Computed values

We ran rVV10 on an ultrathin sheet of Mo₃W₂S₄Se₆ (Cm) (2 layers) (remark: doubtful) and found that its ionization potential is 5.26 eV.

When the neutral point defect V_S (next to 1 Au and 3 Cr) in GaCr₄AuS₈ (F4̄3m) (28-atom cell) is calculated with WC (remark: not the ground state; doubtful: the moment doesn't fit the electron count, so bands are partly filled on this k-mesh), the M_tot per cell is 25.19 μB and the maximum spin magnetic moment on a single atom is 3.471 μB.

We ran r2SCAN on the point defect Bi_Sn in Cr3Si-type SnMo₃ (1 in 8) and found that its unit-cell parameter a is 5.104 angstrom, its avg. dopant–NN distance (12 neighbors) is 2.884 angstrom and its lattice volume change on a per-atom basis is 0.588 %.

When the neutral point defect v_Mn (site 1 of 3) in CoMn₃V₂Si₂ (R3m) (32-atom cell) is calculated with HSE06 (remark: doubtful: a missing or small moment may come from starting with too little spin, or none), the average DOS within approximately ±0.4 eV of the Fermi level is 0.340 states/eV per atom.

When a (112̄0)-oriented NbScN₂ surface (P6₃/mmc) (6.1 Å film) is calculated with mBEEF (remark: doubtful: it includes the strain energy of another functional's geometry), the specific surface energy is 2.79 J/m2.

We ran PET-MAD-S 1.6 (machine-learned potential) on In₃PdRh₂Y₃ (P6̄2m) and found that its bulk modulus B0 is 94 GPa.

We ran MS0 on a (100)-oriented NiCs₂H₄ surface (I4/mmm) (12.2 Å film) and found that its ionization potential is 2.81 eV.

We ran r2SCAN on a neutral C interstitial in Ta2V2CN3 (P3m1) (32-atom cell) and found that its displacement d_max of the most displaced host atom is 1.439 angstrom.